[DFT (r2SCAN)] Pd₃ScLa₂Ge₄ [P4̄m2]: elastic constant C11 = 152 GPa, elastic constant C12 = 70.2 GPa, elastic constant C13 = 86.2 GPa, elastic constant C33 = 145 GPa, elastic constant C44 = 49.0 GPa, elastic constant C66 = 34.1 GPa
[DFT (r2SCAN)] SnCuTm [P6₃/mmc]: elastic constant C11 = 179 GPa, elastic constant C12 = 76.2 GPa, elastic constant C13 = 52.9 GPa, elastic constant C33 = 92.4 GPa, elastic constant C44 = 58.2 GPa
[DFT (r2SCAN)] CoYLa [Cm]: elastic constant C11 = 49.2 GPa, elastic constant C12 = 25.0 GPa, elastic constant C13 = 27.6 GPa, elastic constant C22 = 72.5 GPa, elastic constant C23 = 21.2 GPa, elastic constant C33 = 79.1 GPa
[DFT (r2SCAN)] Ir₈Rh₂Co [C2/m]: elastic constant C11 = 631 GPa, elastic constant C12 = 233 GPa, elastic constant C13 = 160 GPa, elastic constant C22 = 547 GPa, elastic constant C23 = 235 GPa, elastic constant C33 = 628 GPa
[r²SCAN+rVV10] CaInSn2Te4 [P2/m]: elastic constant C46 = 12.1 GPa
[DFT (r2SCAN)] moskvinite YNa₂KSi₆O₁₅: elastic constant C11 = 146 GPa, elastic constant C12 = 64.7 GPa, elastic constant C13 = 29.1 GPa, elastic constant C22 = 127 GPa, elastic constant C23 = 39.5 GPa, elastic constant C33 = 89.5 GPa
[r²SCAN+U] NiMn₂P₃O₁₂ [C2] (remark: elastically unstable): elastic constant C11 = 232 GPa, elastic constant C12 = 102 GPa, elastic constant C13 = 96.6 GPa, elastic constant C22 = 247 GPa, elastic constant C23 = 120 GPa, elastic constant C33 = 229 GPa
[DFT (r2SCAN)] SrCu2BS4 [I-42m]: elastic constant C11 = 147 GPa, elastic constant C12 = 72.5 GPa, elastic constant C13 = 57.1 GPa, elastic constant C33 = 81.3 GPa, elastic constant C44 = 38.0 GPa, elastic constant C66 = 52.4 GPa
[DFT (r2SCAN)] Y₈C₃Se₃S [R3̄m]: elastic constant C11 = 185 GPa, elastic constant C12 = 47.0 GPa, elastic constant C13 = 51.9 GPa, elastic constant C33 = 156 GPa, elastic constant C44 = 66.8 GPa, elastic constant C14 = -13.5 GPa
[DFT (r2SCAN)] Mn₂S₃ (manganese(III) sulfide) [R3̄]: elastic constant C11 = 112 GPa, elastic constant C12 = 37.6 GPa, elastic constant C13 = 24.4 GPa, elastic constant C33 = 71.0 GPa, elastic constant C44 = 23.2 GPa, elastic constant C14 = 2.0 GPa
[DFT (r2SCAN)] double perovskite RuHoSr₂O₆: elastic constant C44 = 71.0 GPa, elastic constant C55 = 64.2 GPa, elastic constant C66 = 96.9 GPa, elastic constant C15 = -3.0 GPa, elastic constant C25 = 2.2 GPa, elastic constant C35 = -1.2 GPa
[DFT (r2SCAN)] AuRhBa₂ [Amm2]: elastic constant C44 = 16.6 GPa, elastic constant C55 = 15.3 GPa, elastic constant C66 = 14.9 GPa
[DFT (r2SCAN)] Cr₅Te₄Se₄ [C2/m]: elastic constant C11 = 63.0 GPa, elastic constant C12 = 36.9 GPa, elastic constant C13 = 36.3 GPa, elastic constant C22 = 92.9 GPa, elastic constant C23 = 32.7 GPa, elastic constant C33 = 83.6 GPa
[DFT (r2SCAN)] Mg₂Sr₂GeSi [P4mm]: elastic constant C11 = 99.3 GPa, elastic constant C12 = 11.4 GPa, elastic constant C13 = 27.8 GPa, elastic constant C33 = 70.2 GPa, elastic constant C44 = 34.0 GPa, elastic constant C66 = 38.2 GPa
[DFT (r2SCAN)] Ga₄AuCoSc₂ [Amm2]: elastic constant C44 = 45.0 GPa, elastic constant C55 = 70.2 GPa, elastic constant C66 = 93.0 GPa
[DFT (r2SCAN)] In₅PtPd₄ [P4/mmm]: elastic constant C11 = 156 GPa, elastic constant C12 = 131 GPa, elastic constant C13 = 129 GPa, elastic constant C33 = 159 GPa, elastic constant C44 = 55.4 GPa, elastic constant C66 = 55.2 GPa